Computed values

ScZrIr2 (P4/mmm) by r2SCAN => theoretical band gap 0.0 eV
LaZn2As2, film with its surfaces parallel to the (10-11) planes, roughly 10 angstroms thick, using the ordered phase's crystallographic axes, outermost zinc atoms replaced by gallium by HLE17 => theoretical band gap 0.0 eV